DFT results

When In2Ga2PSb3 (space group P3m1) (uniaxially strained by +1.6% along [0001], zero transverse strain) is calculated with r²SCAN, the energy relative to the unstrained structure is 2.648 meV per atom and the stress along the uniaxial loading direction (positive for tension) is 1.759 GPa.

We ran PBEsol on Zr8Co3Ni (space group P422) and found that its enthalpy of formation is -0.30 eV per atom.

When Mg2GaPN4 (space group Pmn21) is calculated with PBEsol, the average electron effective mass is 0.31 m_0.

When Sr2CuZnO4 (space group P4/mmm) (on the lattice of Ba2CuZnO4) is calculated with PBEsol, the DOS within ~0.2 eV of E_F is 0.089 states/eV per atom.

We ran HSE06 on chalcopyrite ZnSnAs2 (-0.8% uniaxial strain parallel to [001]) and found that its average Poisson strain is 0.252 %.

We ran PBEsol on MgHfNi2 (space group Fm-3m) and found that its K_0 is 138 GPa.

When AlInSi2S6 (space group Cm) (uniaxially strained by +2.4% along [100], zero transverse strain) is calculated with r²SCAN+D3(BJ), the avg. NN distance r_NN is 2.220 Å, the shortest center-to-vertex distance in the In coordination polyhedron is 2.653 Å and the maximum distance from In to its first-shell neighbors is 3.031 Å.

We ran r²SCAN+rVV10 on Al2Ga2Sb3P (space group Cmm2) and found that its computed electronic band gap is 0.47 eV.

When HfZrSn2Se8 (space group I-4m2) is calculated with MACE-MPA-0 (machine-learned potential), the V/N is 28.4 Å3/atom.

We ran PBEsol on SrNbNiAs2 (space group I-4m2) and found that its V/N is 20.1 Å3/atom.

We ran HSE06 on Ca2Mg2PAsI2 (space group P2/m) and found that its polycrystalline transverse sound velocity is 2.546 km s⁻¹ and its elastic Debye temperature θ_D is 275.9 K.

When YCuIn5 (space group P4/mmm) is calculated with mBEEF, the computed electronic band gap is 0.00 eV.

We ran PET-OMat-S (machine-learned potential) on Au10InSn (space group C2/m) and found that its lowest optical-branch frequency at the BZ center (negative for an imaginary mode) is 31.86 cm-1.

We ran MACE-MPA-0 (machine-learned potential) on Si3GeSn2 (space group P3m1) (-2.25% biaxial strain in the (0001) plane) and found that its V/N is 24.9 Å3/atom.

We ran PBEsol on K2NiF4-type Rb2ZnF4 and found that its computed electronic band gap is 4.36 eV.

We ran PBEsol on CaMgSe2 (space group R3m) and found that its K_0 is 57 GPa.